Simulation summary

TaW3N4 (space group P-3m1, #164) by RPBE → calculated band gap 0.00 eV
alpha-CsSO2F (space group Pnma, #62), -2% (001) biaxial strain by PET-OMat-S (machine-learned potential) → volume 23.4 Å³/atom
BiPO4 (space group Cmcm, #63) by PBEsol → calculated band gap 3.77 eV; vs measured: BiPO4 (phase not stated): band gap = 3.85 eV
Sn2GeSi (space group P3m1, #156), at 1.5 GPa by PET-OMat-S (machine-learned potential) → lowest optical phonon at the zone centre (negative if imaginary) 36.95 cm⁻¹
Sc2AlInN4 (space group Cm, #8) by vdW-DF-cx → calculated smallest direct gap 1.597 eV
fcc Pt by LAK → elastic constant C44 30.91 GPa, Poisson's ratio (Hill average) 0.431, longitudinal speed of sound in a polycrystal 3.509 km/s, transverse speed of sound in a polycrystal 1.225 km/s, elastic Debye temperature 164.3 K; vs measured: C44 = 76.5 GPa (single crystal, 300 K), Poisson's ratio = 0.39 (298 K, annealed), longitudinal speed of sound = 4.15 km/s, transverse speed of sound = 1730 m/s, or 1.73 km/s (293 K), Debye temperature = 225 K
ZrCoH3 (space group Cmcm, #63), +1.5% (001) biaxial strain by PBE → volume 8.0 Å³/atom
CuCrTe2 (space group P-4m2, #115), uniaxial strain ∥ [100]: +1% by PBEsol → density of states within about 0.2 eV of the Fermi level 0.486 states/eV per atom, spin polarisation near the Fermi level 99.59 %, largest spin moment on one atom 3.150 μB, energy relative to the unstrained cell 0.254 meV/atom, uniaxial stress, positive in tension 0.351 GPa
elpasolite Cs2KYF6 by r²SCAN (remark: doubtful) → hole mass (harmonic mean over directions) 7.363 m_e
HfZrTi2O8 (space group C222, #21), -1% (100) biaxial strain by PBE → calculated band gap 2.18 eV
PtGe (space group R-3m, #166) by LDA (remark: doubtful) → density of states within about 0.2 eV of the Fermi level 0.464 states/eV per atom
GaBP2 (space group P3m1, #156) by MACE-MPA-0 (machine-learned potential) → shear modulus (Hill average) 46.19 GPa, Young's modulus (Hill average) 119.0 GPa, elastic constant C11 132.0 GPa, elastic constant C12 57.19 GPa, elastic constant C13 62.03 GPa, elastic constant C33 248.7 GPa